First-principles data

## zircon-type ZrSiO4 (100) with a RuAl (110) overlayer
r2SCAN+rVV10 results
interfacial separation: 1.79 Å

## CuAl2 (101) (I4/mcm)/AgGaSe2 (101) (I-42d)
r2SCAN+rVV10 with HSE06 band edges results
remark: this method failed a lab check: a barrier's change between two metals on one substrate
ΦBn: 0.12 eV
ΦBp: 1.27 eV

## Hf5Si3/Ga2AsP (110) Schottky junction
r2SCAN results
interface energy per unit area: 0.79 J/m2

## WTe2 on HfSeS
r2SCAN+rVV10 with HSE06 band edges results
remark: unreliable, as it has next to no gap; this method failed a lab check: barrier for holes
VBO (HfSeS relative to WTe2): -1.322 eV